Q: What does PBE0 give for monoclinic W2MoSi3Ge3 [C2, monoclinic] (remark: doubtful: it includes the strain energy of another functional's geometry)?
A: The energy of mixing from W2MoSi6 and W2MoGe6 in the C222 structure is 29.18 meV/atom.